Simulation summary

rhombohedral ordered GaSe0.5S0.5 (R3m, rhombohedral), sheet, layer number N = 1
functional: LDA
remark: doubtful
electron affinity (EA): 3.67 eV

MgCu2-type W2Zr, neutral W_Zr defect, 24-atom supercell
functional: revPBE
density of states within about 0.4 eV of the Fermi energy: 0.490 states/eV per atom

trigonal Ge7C (P3m1, trigonal), neutral v_Ge defect (site 5 of 7), 32-atom simulation cell, Ge-rich chemical potentials
functional: MACE-MPA-0 (machine-learned potential)
defect formation energy: 1.38 eV

trigonal Mg2SrSb2 (P-3m1, trigonal), Ag_Mg defect, 1 of 12 replaced
functional: PBE+D3(BJ)
remark: doubtful: it includes the strain energy of another functional's geometry
substitution energy: 1.33 eV

CoNiCu2Al6 (P3m1), (11-20) surface, 6.1 Å film
functional: r²SCAN
remark: doubtful
density of states within about 0.2 eV of the Fermi energy: 0.433 states/eV per atom

tetragonal CuNiCo2 (I4/mmm, tetragonal), (100)-oriented surface, 5.1 Å thick
functional: GGA-PBE
net magnetization: 1.07 μ_B/atom

tetragonal Al (I4/mmm, tetragonal)
functional: GGA-PBEsol
remark: doubtful: the k-mesh, or the interpolation on it, may be too coarse
lattice constant a: 2.827 angstrom
cell length c: 4.056 angstrom
average nearest-neighbor distance: 2.827 angstrom

PdTe2 (Pa-3), (001) surface, 6.8 Å film
functional: GGA-PBE
electron affinity (EA): 4.67 eV

A15 IrNb3, neutral v_Nb defect, 32-atom supercell
functional: r²SCAN
density of states within about 0.4 eV of the Fermi energy: 0.711 states/eV per atom

rhombohedral B8N4AsP3 (R3m, rhombohedral)
functional: GGA-PBEsol
volume: 8.9 Å³/atom

monoclinic ordered PbSe0.75Te0.25 (C2/m, monoclinic)
functional: HSEsol
computed bandgap energy: 0.73 eV

orthorhombic SnPb (Pmma, orthorhombic), (110)-oriented surface, 11.8 Å thick
functional: GGA-PBE
remark: doubtful: it includes the strain energy of another functional's geometry
surface energy per unit area: 0.07 J/m^2

α-Ta2C (P-3m1), (10-10) surface, 13.4 Å film
functional: optB86b-vdW
vacuum work function: 3.93 eV

MgFe2SnO6 (R3), Bi substituting for Mg, 1 in 4
functional: RPBE
remark: doubtful
net spin magnetic moment per cell: 0.255 μB
maximum local spin moment: 3.724 μB

PbSnSSe (P3m1)
functional: rev-vdW-DF2
lattice constant a: 4.116 angstrom
cell length c: 7.629 angstrom

monoclinic Co2SbAsS2 (P2_1, monoclinic)
functional: PW91
harmonic average of the effective mass of holes over crystal directions: 0.532 m_0